Computed values

1. isolated (10-11)-oriented La2O3 film with 6 cation layers, taken from the hexagonal P-3m1 structure, Miller indices referred to a 3.9 × 3.9 × 6.1 Å cell, 2×1 surface cell, 5 H2O adsorbed per 55 Å² cell on each surface: PBEsol on r2SCAN+rVV10 geometries (remark: not checked against measurements; sensitive to the arrangement of H) magnitude of the difference between its faces' vacuum levels 0.01 eV
2. bare Mo(110), band of the umbrella of CH3 bonded to two Mo and Pt (mixed with the umbrella of CH3 bonded to Pt; 2 modes per cell) at the reacting site after the step Pt(MeCp)Me3 → Pt(MeCp)Me2* + Me*, 1.1 nm² cell: GGA-PBEsol (remark: not checked against measurements; other bonds also changed, which the equation doesn't show; the product may have lower forms) infrared intensity (per cell, field normal to the surface) 2.9 km/mol
3. AlIr in Pm-3m, Br(i) diffusion, HBr and H2 partial pressures of 1 bar each, dilute-solution approximation, compound formation neglected: r2SCAN + harmonic transition-state theory (remark: not checked against measurements; the real crystal is probably full of vacancies, unlike this ideal one; the small cell strains the interstitial, raising its energy; the small cell strains the saddle, raising its energy) log10 of the permeability in atoms/(m s) (100 °C) -155.2, log10 of the permeability in atoms/(m s) (400 °C) -78.5, log10 of the permeability in atoms/(m s) (800 °C) -42.9
4. N on O's site in amorphous Ga-Zn oxide (Ga:Zn = 1:2), mean over sites: r²SCAN (remark: a learned potential made the glass; not checked against measurements, and a related check on crystals missed; a single hole may be bound too weakly) effective correlation energy U 0.58 eV
5. ordered GeSe0.25S0.75 in P-1, substitutional Bi impurity at the S site (Bi(S)), chemically ordered alloy, 2i site, 3 Ge neighbors, mean bond length 2.43 Å: DD-RSH-CAM (remark: a further charge may be stable; this method missed its lab check) lowest stable charge -1 e
6. rhombohedral InGaZnO4 (R3m) with Sb substituting for 11.1% of the Zn (1.4×10²¹ dopants per cm³), crystalline, Ga and Zn in distinct layers, ordered neutral dopants, lattice constants fixed at pristine r2SCAN values, dopant site symmetry m, SOC neglected: LAK on r2SCAN geometries (remark: not checked against measurements; another form is close in energy, and other methods may prefer it) Fermi level above the conduction band edge (undoped host with as many electrons in jellium) 1.312 eV
7. monoclinic (P21/c) HfO2 with Al on 6.25% of the cation sites and W on 3.12% of the cation sites, stress-free, one quasi-random Hf29Al2WO64 cell: r2SCAN+rVV10 (remark: not checked against measurements) energy relative to the polar Pca21 phase -40.8 meV per formula unit
8. the reaction Al(EtCp)Cl* → AlCl* + (EtCp)* on Al/Ru-terminated RuAl(110): harmonic transition-state theory on r2SCAN+rVV10//rev-vdW-DF2 (remark: the same calculation in rev-vdW-DF2 missed its lab check on barriers; the slab's lower magnetic state isn't used) log10 of the backward rate constant in s⁻¹ (300 °C, per site at unit coverages) 8.0
9. a shorted capacitor of polar (Pca21) HfO2 (001) between Mo(110) electrodes, 8 cation planes thick, bcc Mo strained to fit the film, abrupt single-domain model, polarization counted from cubic fluorite, with 1/2 H added for each outermost cation at its top interface: r2SCAN+rVV10 (remark: not checked against measurements; such voltages were far off in lab checks, mostly with the wrong sign) built-in voltage (top electron barrier minus bottom, at zero displacement field) -0.11 V
10. oxidative attack of aqueous HO2⁻ on the Ge–Si bond of the Ge(OH)F2–SiH3 cluster model of SiGe, reactants plus 3 explicit H2O, etchant conc. 1 M, multistep oxidative route: PBE0-D3(BJ)/SMD//B3LYP-D4 (remark: this method missed its lab check; ωB97M-V's barriers for Ge and SiGe are far above those from measured etch rates) Gibbs energy barrier at 25 °C (largest rise from the reactants or any minimum reached first, even off the path) 68.7 kJ/mol, log10 of the Eyring rate per bond in s⁻¹ (25 °C, 1 mol/L of etchant) 0.8
11. F_O defect in a-In-Zn-O (In/Zn = 5/1), at an O site with original In–O bond lengths of 2.04, 2.06 and 2.08 Å, E_F at the CBM, referenced to ½F2 and ½O2: DD-PBE0 (remark: a learned potential made the glass; not checked against measurements; one site in one model; it settled at another place or with other bonds) formation energy (charge +1) -1.69 eV
12. RuF5 adsorbed on Ru/Si-terminated CsCl-type RuSi(110) precovered with 7.2 CH3 per nm², simulation cell of 0.97 nm² in the surface plane: rev-vdW-DF2 (remark: the surface itself rearranges; the layer rearranges into a higher form than its reference, and a lower one may exist) shortest bond from adsorbate Ru to surface Si 2.51 Å, shortest bond from adsorbate Ru to surface Ru 2.83 Å, shortest bond from adsorbate F to surface Ru 2.14 Å, shortest bond from adsorbate F to surface Si 1.77 Å, longest Ru-F bond length within the adsorbate 2.03 Å
13. ordered Hf0.5Zr0.5O2 in Pc, Ga–N defect pair (Ga(Hf)–N(O)), polar orthorhombic phase, Hf and Zr in alternate (001) planes, charge +3, at a 3-fold site of O, C1 symmetry, local vibrational mode: the highest of 2 found about its light atoms: r²SCAN (remark: its lab check passed, but had no case like this; further local modes may be missing) isotope shift of the harmonic wavenumber (¹⁵N in place of ¹⁴N at the defect's N) -23.1 cm-1, isotope shift of the harmonic wavenumber (¹⁸O in place of ¹⁶O at an O 1.31 Å from the defect's N) -24.5 cm-1
14. one Sc adatom on free-standing monolayer h-BN with a Stone-Wales defect, at the highest point of the minimum-energy path through the sheet: r2SCAN+rVV10 (remark: the highest hop lies on one face, not in the crossing) deformation energy of the sheet 1.97 eV
15. hydroxylated (010) surface of β-Ga2O3 with terminal and bridging OH densities of 5.8 and 5.8 nm⁻² respectively, band of the bend of OH bonded to two Ga (mixed with the Ga-O stretch of OH bonded to Ga; the 6th highest in wavenumber of 6 such; 2 modes per cell), lateral cell size 1.4 nm²: rev-vdW-DF2 (remark: such values missed their lab check in r2SCAN+rVV10) harmonic wavenumber (intensity-weighted mean) 663 cm-1
16. amorphous GaZnO_x (Ga/Zn = 2/1), O atom (bonded to 2 Ga and 1 Zn; 2.51 Å from the defect) at an O vacancy holding one H (charge -1; as H on metal; the missing O was bonded to 3 Ga; nearest metals Ga at 1.6 Å, Ga at 1.7 Å, Ga at 2.2 Å, Zn at 3.3 Å and Ga at 3.5 Å): r²SCAN (remark: such values missed their lab check; a learned potential made the glass; metals trap two of the electrons; the sign means little, as η is near 1) quadrupole coupling C_Q of ¹⁷O 5.21 MHz, field-gradient asymmetry η 0.93